crystal, symmetry, system, functional, remark, result
indium gallium zinc oxide (InGaZnO4), "P2/m, No. 10", "magnesium–zinc complex (MgZn–ZnGa), S = 1/2 center in charge state 0, symmetry close to C1, host with ordered rows of Ga and Zn", HSE, -, net spin on all the Ga atoms -0.01 electrons; net spin on all the In atoms 0.00 electrons; net spin on all the Mg atoms -0.01 electrons; net spin on all the O atoms 1.01 electrons; net spin on all the Zn atoms 0.01 electrons
a-InGaZnO (In:Ga:Zn = 1:1:4), -, "In atom (bonded to 6 O; 3.32 Å from the defect) at interstitial H (charge -1; as a hydroxyl; nearest metals Ga at 2.5 Å, In at 2.5 Å, In at 2.6 Å, In at 2.7 Å and Zn at 2.8 Å)", LAK on r2SCAN geometries, "such values missed their lab check, which had only other elements; a learned potential made the glass; it may ionize in a larger cell; metals trap two of the electrons, and in HSE06 such forms are almost never as stable as charge +1; includes a lasting rearrangement of the glass", quadrupole coupling C_Q of ¹¹⁵In 224 MHz
hydroxylated (101) face of α-cristobalite SiO2 with 4.9 OH nm⁻² present as single silanols, -, "band of the symmetric C-H stretch of CH3 bonded to N (2 modes per cell) at the reacting site after the step O-H* + Mo(NtBu)2(NMe2)2 → O-Mo(NtBu)2(NMe2)* + HNMe2, computational cell 1.6 nm² in area", GGA-PBEsol, the product may have lower forms, mean length of the stretching bonds 1.109 Å
indium(III) phosphide (InP), "F-43m, No. 216", "cleavage through a sheet of interstitial H in the (110) plane, 8.11 H/nm² (2 per primitive 2D cell) in the cleavage plane, charge-neutral cell, interlayer spacing of 2.09 Å at the cut, both faces terminated by In and P", r²SCAN, the guests' form in the crystal is probably only metastable, "rigid separation energy (rigidly separated, far apart) 2.166 J/m²"
C2H2 adsorbed on Si-terminated tetragonal WSi2(112), -, -, detailed balance with unit sticking on optB88-vdW//rev-vdW-DF2, the same calculation in rev-vdW-DF2 missed its lab check on binding energies, log10 of the desorption rate constant in s⁻¹ (200 °C) -5.1; log10 of the desorption rate constant in s⁻¹ (300 °C) -1.2; log10 of the desorption rate constant in s⁻¹ (400 °C) 1.6
surface reaction CH3CCH_ads → CH2CCH_ads + H_ads on single-crystal Mo(321), -, -, harmonic transition-state theory on optB88-vdW//rev-vdW-DF2, the same calculation in rev-vdW-DF2 missed its lab check on barriers, "log10 of the forward rate constant in s⁻¹ (200 °C) 7.7; log10 of the forward rate constant in s⁻¹ (300 °C) 8.6; log10 of the forward rate constant in s⁻¹ (400 °C) 9.2; log10 of the backward rate constant in s⁻¹ (300 °C, per site at unit coverages) 6.3; log10 of the reaction probability per collision from the gas (300 °C) 0.0"
1T-HfS2, P-3m1, Cr on Hf's site, r2SCAN+rVV10, -, "distance from the Cr atom to its nearest neighbour, S (charge -1) 2.46 Å; displacement of the Cr atom from the lattice site (charge -1) 0.00 Å"
h-boron nitride, "P6_3/mmc, No. 194", "hydrogen at an interstitial site (H_i), at the measured lattice, charge +1, atom: N with 1 H at 1.04 Å and 3 B at 1.53 Å, 1.0 Å from the defect", r²SCAN, -, Bader charge of N (ground state) -2.00 e; change in the Bader charge of N (from the perfect crystal) 0.22 e
AlH2(N(CH3)2)* decomposition to AlH2* and N(CH3)2* on the aluminum-terminated (100) surface of RuAl, -, -, rev-vdW-DF2, this method missed its lab check, activation barrier from the adsorbed reactant 1.11 eV; energy of the transition state relative to the gas-phase reactant -1.61 eV
amorphous In-Ga-Zn oxide (In:Ga:Zn = 4:2:3), -, "O atom (bonded to 1 In, 1 Ga and 2 Zn at 1.82 to 2.26 Å), defect-free, quenched sample 6", r²SCAN, such values missed their lab check; a learned potential made the glass, quadrupole coupling C_Q of ¹⁷O 1.89 MHz; field-gradient asymmetry η 0.84
reaction Ti(CH3CH(CH3)O)4* + H* → Ti(CH3CH(CH3)O)3* + CH3CH(CH3)OH* on Si-terminated C54-TiSi2(111), -, -, optB88-vdW//rev-vdW-DF2, this method puts whole depositions too far uphill, reaction energy (each species adsorbed separately) 0.82 eV
scission of surface-bound Rh(CH3)F5 into surface-bound RhF5 and CH3 on the Al/Rh termination of RhAl(110), -, -, harmonic transition-state theory on RPBE//rev-vdW-DF2, "the barrier may be far too high, as the path may not begin at the reactant's lowest pose; only an estimate, as no saddle converged", "log10 of the forward rate constant in s⁻¹ (200 °C) 0.5; log10 of the forward rate constant in s⁻¹ (300 °C) 2.6; log10 of the forward rate constant in s⁻¹ (400 °C) 4.0; log10 of the backward rate constant in s⁻¹ (300 °C, per site at unit coverages) -6.4"